Simulation summary

* homogeneous gas reaction in which WOF4 and TiCl4 swap ligands to yield WOClF3 and TiCl3F: ωB97X-D3(BJ) reaction entropy at 298 K and 1 bar 23.5 J/(mol K), zero-point contribution to the reaction enthalpy -0.2 kJ/mol
* protolytic elimination of HN(CH3)2 from SiH3N(CH3)2 + (CH3)3CNH2 to form SiH3NHC(CH3)3 in the gas phase: ωB97X-D3(BJ) reaction entropy at 298 K and 1 bar -3.0 J/(mol K), zero-point contribution to the reaction enthalpy 0.9 kJ/mol
* protolytic elimination of HF from WOF4 + CH3SH to form WO(CH3S)F3 in the gas phase: ωB97X-D3(BJ) reaction entropy at 298 K and 1 bar -9.4 J/(mol K), zero-point contribution to the reaction enthalpy 0.3 kJ/mol
* homogeneous gas reaction in which SiH3Br and AlH3 swap ligands to yield SiH4 and AlH2Br: ωB97X-D3(BJ) reaction entropy at 298 K and 1 bar -0.5 J/(mol K), zero-point contribution to the reaction enthalpy 3.0 kJ/mol
* homogeneous gas reaction in which ZrCl4 and Al(C2H5)3 swap ligands to yield Zr(C2H5)Cl3 and Al(C2H5)2Cl: ωB97X-D3(BJ) reaction entropy at 298 K and 1 bar 22.1 J/(mol K)
* gas-phase oxidative addition Ru(Me-amd)2(CO) + CH3CH2I → Ru(Me-amd)2(C2H5)I(CO), Me-amd: N,N'-dimethylacetamidinate: ωB97X-D3(BJ) (remark: the path may end in a higher isomer of the product) reaction entropy at 298 K and 1 bar -213.3 J/(mol K), zero-point contribution to the reaction enthalpy 11.6 kJ/mol
* homogeneous gas reaction in which HfHI3 and AlH3 swap ligands to yield HfH2I2 and AlH2I: ωB97X-D3(BJ) reaction entropy at 298 K and 1 bar 26.7 J/(mol K), zero-point contribution to the reaction enthalpy 1.7 kJ/mol
* homogeneous gas reaction in which Pt(CH2CHCH2)2 and SiCl(CH3)3 swap ligands to yield Pt(CH2CHCH2)Cl and Si(CH2CHCH2)(CH3)3: ωB97X-D3(BJ) reaction entropy at 298 K and 1 bar 41.9 J/(mol K), zero-point contribution to the reaction enthalpy -1.7 kJ/mol
* protolytic elimination of CH4 from B(CH3)3 + CH3SH to form B(CH3)2(SCH3) in the gas phase: ωB97X-D3(BJ) reaction entropy at 298 K and 1 bar -27.3 J/(mol K), zero-point contribution to the reaction enthalpy 6.4 kJ/mol
* the gas-phase ligand exchange Sn(C2H5)Cl + Zn(C2H5)2 → Sn(C2H5)2 + Zn(C2H5)Cl: ωB97X-D3(BJ) reaction entropy at 298 K and 1 bar -16.4 J/(mol K), zero-point contribution to the reaction enthalpy -0.6 kJ/mol
* gas-phase protolytic ligand exchange between Al(CH3)2Cl and CH3C(O)OH forming Al(CH3C(O)O)(CH3)Cl and CH4: ωB97X-D3(BJ) reaction entropy at 298 K and 1 bar -49.8 J/(mol K), zero-point contribution to the reaction enthalpy 0.8 kJ/mol
* protolytic elimination of HCl from SnCl3F + HF to form SnCl2F2 in the gas phase: ωB97X-D3(BJ) reaction entropy at 298 K and 1 bar 7.2 J/(mol K), zero-point contribution to the reaction enthalpy -4.5 kJ/mol
* gas-phase reaction Ru(acac)2(CO)2 + C6H5OH → Ru(OC6H5)(acac)(CO)2 + Hacac, second reactant: a molecular model of a phenolic hydroxyl; surface modeled: an oxidised carbon mask, or a resist; Hacac: acetylacetone (enol), acac: acetylacetonate: ωB97X-D3(BJ) (remark: the new group bends back onto the metal, which a surface may not allow) reaction entropy at 298 K and 1 bar 13.0 J/(mol K), zero-point contribution to the reaction enthalpy -2.8 kJ/mol
* gas-phase oxidative addition Ru(CH3)Cp(CO) + GeH4 → RuH(GeH3)(CH3)Cp(CO): ωB97X-D3(BJ) reaction entropy at 298 K and 1 bar -163.4 J/(mol K), zero-point contribution to the reaction enthalpy 15.4 kJ/mol
* the gas-phase abstraction Ti(N(CH3)2)2Cl2 + SiCl3 → Ti(N(CH3)2)2Cl + SiCl4: ωB97X-D3(BJ) reaction entropy at 298 K and 1 bar -13.1 J/(mol K), zero-point contribution to the reaction enthalpy -0.6 kJ/mol
* the gas-phase oxidative addition Mo(C6H6)(CO)2 + Si2H6 → Mo(C6H6)(SiH3)2(CO)2: ωB97X-D3(BJ) (remark: the path may end in a higher isomer of the product) reaction entropy at 298 K and 1 bar -174.9 J/(mol K), zero-point contribution to the reaction enthalpy 10.4 kJ/mol
* protonolysis of SiH2(N(CH3)2)(NH2) by NH3 in the gas phase, yielding SiH(N(CH3)2)(NH2)2 and H2: ωB97X-D3(BJ) reaction entropy at 298 K and 1 bar -36.1 J/(mol K), zero-point contribution to the reaction enthalpy -14.8 kJ/mol
* gas-phase silylation reaction HfCl4 + Si2Cl6 → Hf(SiCl3)Cl3 + SiCl4: ωB97X-D3(BJ) (remark: an atom bridges the metal and another atom in the product) reaction entropy at 298 K and 1 bar 11.1 J/(mol K), zero-point contribution to the reaction enthalpy -0.5 kJ/mol